Computed values

scalar-relativistic r2SCAN run on single gas-phase pair of neutral H and Cl atoms, lowest state found, φ defined by V(r) = (Z_1Z_2e²/4πε_0r)φ(r) (remark: not checked against measurements) finished: screening function φ(0.6 Å) = 0.0765, screening function φ(0.7 Å) = 0.0427, screening function φ(0.8 Å) = 0.0185, screening function φ(0.9 Å) = 0.00156, screening function φ(1 Å) = -0.00995, screening function φ(1.1 Å) = -0.0174
RPBE at r2SCAN's lattice run on wurtzite AlN (P63mc), vacancy of Al next to interstitial H, charge 0, Cs symmetry (remark: the ground state's spin is unsure) finished: H-N bond distance at the defect site = 1.030 angstrom, H···A distance (A = nearest acceptor faced by the defect H, here N) = 2.487 angstrom
r2SCAN on r2SCAN+rVV10 geometries run on bare CoSi2(111), ending in a Si-Co-Si trilayer, Hf atom (in Cl3Hf; bonded to 3 Cl, and to 4 Si and 3 Co of the surface) of reacted HfCl4 (split into Cl3Hf (on Co and Si) and Cl (on Co and Si)), coverage 0.91 per nm² (remark: other products may be lower) finished: ground-state Bader charge of Hf = 2.01 e, final-state Bader charge of Hf, including the core-hole charge = 1.64 e, adsorbate Bader electron gain in the core-hole state (overstates charge transfer) = 1.24
transition-state theory on rev-vdW-DF2//r2SCAN+rVV10 run on bare Ru(0001), tetrakis(ethylmethylamido)hafnium adsorbed on a full inhibitor layer of pyridine (bound by pyridine → pyridine*; 2.5 per nm²), 1.57 nm² cell, gas at 10 Pa (remark: not checked against measurements; the inhibitors move aside, over an unknown barrier; with estimated vibrations) finished: log10(θ) at adsorption-desorption equilibrium for the intact molecule, 250 °C, reactions ignored = -15.9
PBE0-D3(BJ) on r2SCAN+rVV10 geometries run on porous OSG (SiCOH) network of composition Si27C18O45H54 with three Si atoms for every two methyl groups, one CH4 molecule, bottleneck geometry for a single cell: centre to nearest atom of the empty glass 2.39 Å, shortest guest–glass separation H···O 2.29 Å (remark: not checked against measurements; the glass is a bond-switching model; a lower path may be missing; the top is approximate, as no saddle converged) finished: permeation energy barrier ΔE_perm (top of the easiest pathway through the glass, with the free gas as zero) = -0.16 eV, diffusion barrier (highest point on the lowest-barrier path through the glass, relative to the lowest-energy site) = 0.11 eV
r2SCAN-D4//ωB97X-D3(BJ) run on the gas-phase ligand exchange NbBr5 + Al(C2H5)3 → Nb(C2H5)Br4 + Al(C2H5)2Br (remark: not checked against measurements) finished: enthalpy change from reactants to products at 298 K = -61.3 kJ mol⁻¹
DFT-r2SCAN run on Ni2Si (Pnma), Pt_Ni center, 4c Ni position, closest atom Si at 2.32 Å finished: relaxation volume in a 192-site supercell = 6.4 Å3, shortest defect–Si distance = 2.41 angstrom, displacement of the Pt defect atom from its site center = 0.07 angstrom, QTAIM charge of the Pt defect atom = -1.13 e
RPBE on r2SCAN geometries run on NiAl (Pm-3m), dissolved Sn, rich limits set by the pure elements or spontaneous vacancies, ignoring other compounds (remark: the same calculation in r2SCAN missed its lab check; this route is in doubt) finished: equilibrium activation energy for diffusion by the Ni vacancy mechanism, relative to its most stable site (Ni-rich limit) = 5.89 eV, Q (V_Al mechanism, equilibrium, Ni-rich, from the most stable site) = 2.27 eV, Q (V_Ni mechanism, equilibrium, Al-rich, from the most stable site) = 2.77 eV, equilibrium activation energy for diffusion by the Al vacancy mechanism, relative to its most stable site (Al-rich limit) = 3.32 eV
rev-vdW-DF2//r2SCAN+rVV10 run on acetic acid adsorbed on Si(111), with one H on each top Si atom, adsorbed without dissociation, 0.87/nm² (remark: not checked against measurements; at best metastable, as a reacted form is lower in r2SCAN+rVV10) finished: adsorption energy E_ads (negative = exothermic) = -0.21 eV
ωB97X-D3(BJ) run on gaseous TaEtCl4⁺, doublet, cation of: tetrachloro(ethyl)tantalum finished: Hirshfeld charge on Ta = 0.70 e, Hirshfeld charge of the ethyl ligand = 0.21 e, Hirshfeld charge q(Cl) per atom = 0.02 e, Hirshfeld atomic spin population of tantalum = 0.14, net Hirshfeld spin population (α − β) on CH2CH3 = 0.74, Hirshfeld spin population per Cl atom = 0.03
r2SCAN+rVV10 run on short-circuited MIM structure (insulator: wurtzite GaN(0001), electrodes: NiAl(110)), t_FE = 8 cation layers, NiAl (CsCl type) strained to match the FE, single domain, abrupt metal/FE interfaces (remark: not checked against measurements; a band edge is near the Fermi level in r2SCAN+rVV10, so carriers may spill into the film) finished: zero-field surface-normal polarization of the local structure at mid-thickness (layered hexagonal P6₃/mmc phase taken as P = 0) = 135.9 μC/cm2, electric displacement at the centre of the film = 138.4 μC/cm2
DFT-HSE06 run on wurtzite GaN with Be on 25% of the cation sites and Si on 25% of the cation sites, stress-free, one quasi-random Ga24Be12Si12N48 cell (remark: not checked against measurements) finished: clamped static relative permittivity perpendicular to the c axis = 9.78, c-axis static dielectric constant, strain-clamped = 10.58
harmonic transition-state theory on optB88-vdW//rev-vdW-DF2 run on CHCHC* dissociation into C2H2* and C* on the Ni/Si-terminated NiSi(111) surface (remark: the same calculation in rev-vdW-DF2 missed its lab check on barriers; the surface itself rearranges; a much lower path may exist) finished: decadic logarithm of the forward rate coefficient in s⁻¹ at 200 °C = -5.6, decadic logarithm of the forward rate coefficient in s⁻¹ at 300 °C = -2.3, decadic logarithm of the forward rate coefficient in s⁻¹ at 400 °C = 0.0, 300 °C reverse rate constant per site at unit coverages, log10(k/s⁻¹) = 0.3
DFT-r2SCAN run on the asymmetric 73° grain boundary (4 -1 -3)/(-2 1 15) in D023 Al3Zr (remark: not checked against measurements) finished: E_GB = 1.25 J/m²
r2SCAN+rVV10 run on OH-terminated amorphous Ta2O5 (4.7 OH nm⁻²), reaction SiMe3(NMe2) → SiC5H15N(H)* (in which the surface's O-H bond parts, with what it took from the surface in brackets; SiMe3(NMe2) = (dimethylamino)trimethylsilane), surface cell area 1.27 nm² (remark: not checked against measurements; one patch of a glass that a learned potential made; the slab has a lower form) finished: ΔE_r for forming the adsorbed products from the non-interacting reactants = -1.40 eV
a collision-limit estimate on PBE0-D3(BJ) run on gas-phase reaction CH3I → CH3 + I (remark: not checked against measurements) finished: upper-limit estimate of log10(k_∞ / s⁻¹) at T = 200 °C = -9.1, upper-limit estimate of log10(k_∞ / s⁻¹) at T = 300 °C = -4.6, upper-limit estimate of log10(k_∞ / s⁻¹) at T = 400 °C = -1.5
ωB97M-V/SMD//B3LYP-D4 run on the aqueous cleavage of the Si-N bond of Si(OH)2-NH in the ring Si(OH)2NH(SiH2NH)3 (a cluster model of silicon nitride) by F⁻, 3 further explicit waters, etchant at 1 mol/L, associative path (remark: this method missed its lab check; ωB97M-V's Si-N barriers are far below those from measured etch rates) finished: gas-phase electronic component of the free-energy barrier at 25 °C = -81.0 kJ mol⁻¹, continuum solvation term of the activation Gibbs energy ΔG‡ at 25 °C = 77.6 kJ mol⁻¹, zero-point vibrational energy (ZPVE) contribution to the Gibbs energy of activation at 25 °C = 11.9 kJ mol⁻¹, thermal enthalpy component of the free energy barrier at 25 °C = -8.4 kJ mol⁻¹, entropic component of the activation free energy (−TΔS, 25 °C) = 75.1 kJ mol⁻¹
DFT (LDA) run on P42/nmc-phase HfO2 whose cation sites are 6.25% Al and whose O sites are 1.56% vacant, the vacancies compensating the dopant, lattice-matched to the polar phase's (001) plane under 0% biaxial strain, own minimum-energy orientation, cation disorder from a single Hf30Al2O63 SQS (remark: the same calculation in r2SCAN+rVV10 missed its lab check; the tetragonal cell is distorted, and is tetragonal only on average) finished: ε_r^S (static, mean) = 28.1, out-of-plane static permittivity at fixed strain, fourfold axis in plane = 32.2, lowest principal static κ at fixed strain = 20.6, middle eigenvalue of the static dielectric tensor at fixed strain = 30.5, largest principal static dielectric constant at fixed strain = 33.2
PBE0-D3(BJ)/SMD//B3LYP-D4 run on Si–O bond rupture in Si(OH)3-OH on reaction with HF in aqueous medium, explicit solvation by 2 further H2O, 1 mol dm⁻³ etchant, by an associative mechanism (remark: this method missed its lab check; in ωB97M-V/SMD it lies below a neighboring minimum, so is no barrier from that side) finished: Gibbs free energy change from the isolated reactants to the second transition state (involving 2 H transfers) at 25 °C = 48.7 kJ mol⁻¹
vdW-DF2 run on HfCl4 adsorbed on TiN(111) with a full monolayer of NH at the next N lattice sites, adsorbed without dissociation, 1.08/nm² (remark: an idealized termination) finished: length of the shortest adsorbate-to-surface Hf-N bond = 2.37 angstrom
PBE0-D3(BJ)//ωB97X-D3(BJ) run on the gas-phase dissociative ionization e⁻ + BH(NMe2) → BH + NMe2⁺ + 2 e⁻ (remark: not checked against measurements; a ground state's spin is unsure; the ion is taken intact, though it has a lower isomer) finished: thermochemical threshold at 0 K = 13.58 eV
RPBE on r2SCAN+rVV10 geometries run on isolated Rh atom on free-standing monolayer octahedral (1T) PtSe2 with one Pt site vacant (remark: not checked against measurements; may not be converged; a trap on the path costs more to leave; from below, a trap on the path costs more to leave; leaving the opening costs more) finished: penetration barrier from above, relative to the landing site = 0.29 eV, penetration barrier from below, relative to the landing site = 2.97 eV
r2SCAN-D4//PBE0-D3(BJ) run on gas-phase reaction Mo(MeCp)(CO)2(NO) + H2 → MoH(CO)2(NO) + MeCpH (remark: not checked against measurements; the saddle lies below the separated products; oxidative addition wasn't searched) finished: one-step barrier height in enthalpy at 298 K with respect to the free reactants = 213.8 kJ mol⁻¹
DFT-PBEsol run on anatase TiO2 with 2 In for Ti and 1 O vacancy in 12 formula units, lowest arrangement found, stress-free, space group P1 (remark: not checked against measurements) finished: lowest zone-centre optical mode frequency (35-atom cell, LO–TO splitting neglected) = 76 cm⁻¹, highest optic-mode wavenumber at the Brillouin-zone centre (cell of 35 atoms, LO–TO splitting omitted) = 869 cm⁻¹
optB88-vdW//r2SCAN+rVV10 run on OH-terminated amorphous Al2O3 (7.2 OH nm⁻²), reaction C4H11OSi* + H* → C4H12OSi at a full inhibitor layer of butylsilane (bound by SiH3(nBu) + H* → SiC4H11* + H2; 2.7 per nm²), surface cell area 1.11 nm² (remark: r2SCAN+rVV10 missed its lab check on layers' densities and losses; one patch of a glass that a learned potential made; the reference surface relaxed to a lower form; the slab has a lower form) finished: kinetic barrier = 0.42 eV, E_rxn, adsorbed final state = 0.28 eV, reaction energy to the separated products = 1.84 eV, energy cost of desorbing the volatile by-product = 1.56 eV
harmonic transition-state theory on rev-vdW-DF2 run on surface reaction Al(CH3CH(CH2)CH3)F2(ads) → AlF2(ads) + CH3CH(CH2)CH3(ads) on CoAl(110), Al/Co-terminated (remark: this method missed its lab check on barriers; an earlier saddle may be higher; no saddle was found on the path) finished: decadic logarithm of the forward rate coefficient in s⁻¹ at 200 °C = 12.1, decadic logarithm of the forward rate coefficient in s⁻¹ at 300 °C = 12.4, decadic logarithm of the forward rate coefficient in s⁻¹ at 400 °C = 12.6, 300 °C reverse rate constant per site at unit coverages, log10(k/s⁻¹) = 9.5, log10 of the probability of reaction per surface impingement from the gas at 300 °C = 0.0
harmonic transition-state theory on optB88-vdW//rev-vdW-DF2 run on elementary step SiF* + H* → HF* + Si* on Mo5Si3(110) with Si termination (remark: the same calculation in rev-vdW-DF2 missed its lab check on barriers) finished: log10 of the forward reaction rate per site in s⁻¹ at unit coverages and 200 °C = -12.9, log10 of the forward reaction rate per site in s⁻¹ at unit coverages and 300 °C = -8.3, log10 of the forward reaction rate per site in s⁻¹ at unit coverages and 400 °C = -5.1, 300 °C reverse rate constant per site at unit coverages, log10(k/s⁻¹) = 8.5
r2SCAN on r2SCAN+rVV10 geometries run on α-cristobalite SiO2(101) slab with single (Q3) silanols at a coverage of 4.9 nm⁻², C atom (bonded to 2 H, C and Ga; one of 3 alike) of intact adsorbed GaEt3, θ = 0.61 nm⁻² finished: ground-state Bader charge of C = -0.30 e, final-state Bader charge of C, including the core-hole charge = -1.15 e, adsorbate Bader electron gain in the core-hole state (overstates charge transfer) = 0.07, range of initial-state C 1s core-level shifts among like atoms (max − min) = 0.33 eV
DFT-r2SCAN run on single Al impurity in porous organosilicate glass (SiCOH) with methyl groups numbering two-thirds of the Si atoms, for q = 0, averaged over cells with only the lowest-energy site of each counted (remark: not checked against measurements; the glass is a bond-switching model) finished: solution energy with bulk aluminum as the reference state = 2.13 eV, solution energy relative to a free Al atom = -1.46 eV
r2SCAN+rVV10 run on phosphosilicate glass with one P to eight Si (modelled as Si32P4O74), reaction P-O + HCl → P-Cl + H-O of one molecule with one P-O bond, at one 1.56 Å bond picked as typical, with the attacked P bonded to 4 O, and the leaving O to 1 P and 1 Si at an angle of 144° to the bond, at the transition state (remark: the glass is a bond-switching model; other bonds change too; the highest of 2 saddles; a higher saddle may lie on the way) finished: distance between the attacked P and the leaving O = 1.57 angstrom, P–Cl distance (attacked atom to the molecule's Cl) = 2.38 angstrom, separation between the incoming molecule's Cl and the transferred H = 2.19 angstrom, distance between the leaving-group oxygen and the transferring hydrogen = 3.14 angstrom
RPBE ΔSCF on r2SCAN+rVV10 geometries run on pristine molybdenum (110) substrate, Si atom (bonded to 4 O, and to Mo of the surface) of intact adsorbed Si(OEt)4, θ = 0.89 nm⁻² (remark: not checked against measurements; partly dissociated, with a bond stretched by over 18%) finished: core-level Si 2p3/2 binding-energy shift (relative to Si bonded to 4 O in gaseous Si(OEt)4, after adding the adsorbate-free surface's work function) = -1.35 eV
B2GP-PLYP-D3(BJ)//ωB97X-D3(BJ) run on the gas-phase ion-pair formation e⁻ + InMe2(SiH3) → InMe(SiH3)⁺ + CH3⁻ + e⁻ (remark: not checked against measurements) finished: thermochemical threshold at 0 K = 8.47 eV